compound  symmetry  case  functional  result  experimental value
Ca2RhPdGa  Imm2  -  AM05  theoretical band gap 0.00 eV  -
RbSnInBr4Cl2  No. 5  under biaxial strain of -2.4% in the (001) plane  DFT (LDA)  strain-induced change in total energy 2.677 meV/atom; ⟨σ∥⟩ (tension positive) -0.484 GPa  -
Sr6ZrO8  No. 225  -  PET-OMat-S+D3(BJ) (machine-learned potential)  longitudinal sound speed in the polycrystalline material 5.838 km s⁻¹; polycrystalline transverse sound velocity 3.431 km s⁻¹; θD from the mean sound velocity 436.9 K  -
L12 Mn3Ge  -  +2% biaxial (001) strain at constant perpendicular cell length  PBEsol+DMFT  largest local d moment surviving at long times in the paramagnet 3.099 μB; largest instantaneous d-shell magnetic moment 3.377 μB  -
rhombohedral Bi2Te3  -  at 6 GPa  HSE06+D3(BJ)  theoretical band gap 0.55 eV  Bi2Te3 (tetradymite-type, R-3m) at ambient pressure: band gap 0.13 eV (300 K)
RbZnSb  No. 187  -  PET-MAD-S 1.6 (machine-learned potential)  lowest optical phonon frequency at Γ (imaginary shown as negative) 67.57 1/cm  -
moganite (SiO2)  C2/c  +0.5% biaxial strain in the (010) plane  r2SCAN+D3(BJ)-ATM  static k value 4.5  unstrained SiO2 (amorphous, silica glass): static permittivity 3.8 (298 K)
ZnGa2SiAs2P2  No. 42  -  hybrid DFT (HSE06)  mean P–neighbor distance (4 nearest neighbors) 2.360 Å  -
CsScO2  No. 194  -  MACE-MPA-0 (machine-learned potential)  elastic stiffness constant C44 29.76 GPa; Poisson's ratio (Voigt–Reuss–Hill average) 0.272; longitudinal sound speed in the polycrystalline material 5.484 km s⁻¹; polycrystalline transverse sound velocity 3.070 km s⁻¹; θD from the mean sound velocity 399.0 K  -
Ta3NbCr2  No. 123  -  r2SCAN+rVV10  N(E) within ~0.2 eV of EF 1.042 states/eV per atom  -
WNbCSn  No. 164  -  r2SCAN+SOC  theoretical band gap 0.00 eV  -
BaSr2S3  Immm  -  DFT (PBEsol)  ΔEf -2.18 eV per atom  -
Ba5Ca3Cd2  No. 1  -  DFT (r2SCAN)  ΔEf -0.12 eV per atom  -
CaClI  C2/m  +1.5% uniaxial strain along [001]  SevenNet-l3i5+D3(BJ) (machine-learned potential)  strain-induced change in total energy 0.622 meV/atom; uniaxial stress (+ tensile, − compressive) 0.397 GPa  -
Ag3Al2GaS6  No. 157  -  hybrid DFT (HSE06)  theoretical band gap 2.45 eV  -
Ga7AlN5As3  P3m1  -4.5% biaxial strain in the (0001) plane  DFT (LDA)  N(E) within ~0.4 eV of EF 0.141 states/eV per atom  -